First-principles data

* AgCrHfS4 [P2/m, no. 10], +1.6% [100] uniaxial strain: DFT (LDA) maximum spin magnetic moment on a single atom 2.632 Bohr magnetons